First-principles data

α-cristobalite SiO2(101) with 4.9 single silanols per nm², N atom (in C6H15HfN2; bonded to 2 C and Hf) of the adsorbed product of the step O-Hf(NEtMe)3* → O-Hf(NEtMe)(NMeCHMe)* + HNEtMe (earlier: Hf(NEtMe)4 binds at O-H and loses NEtMe as HNEtMe), coverage 0.61 per nm² / r2SCAN ΔSCF on r2SCAN+rVV10 geometries (remark: not checked against measurements; the product may have lower forms) / N 1s core-level shift relative to N bonded to 2 C and one Hf in gas-phase Hf(NEtMe)4: -0.26 eV / ΔBE_initial-state(N 1s) vs. N bonded to 2 C and Hf in Hf(NEtMe)4(g): 0.27 eV / N 1s core-level shift (final-state part only) vs. N bonded to 2 C and Hf in gas-phase tetrakis(ethylmethylamino)hafnium: -0.53 eV
the gas-phase dissociation InMe(O2CH) → In(O2CH) + CH3 / PBE0-D3(BJ)//ωB97X-D3(BJ) (remark: not checked against measurements) / D_0: 0.74 eV
hydroxylated monoclinic ZrO2(-111), with 4.5 bridging OH per nm², carrying the product of O-H* + Ru(tmm)(CO)3 → O-Ru(CO)3(tmm·H)*, reaction Ru(CO)3(tmm·H)* + H2 → Ru(CO)2(tmm·H)(H2)* + CO, 1.33 nm² cell / ωB97M-V//r2SCAN+rVV10 (remark: not checked against measurements; a lower path may exist; the ligand could probably leave far faster unaided) / transition-state energy relative to the adsorbed state: 0.94 eV / TS energy relative to separated reactants: 0.78 eV
HI adsorbed on Al/Co-terminated CoAl(110) / r2SCAN+rVV10//rev-vdW-DF2 (remark: the same calculation in rev-vdW-DF2 missed its lab check; the slab's lower magnetic state isn't used) / ΔE_ads (negative for stable adsorption): -0.77 eV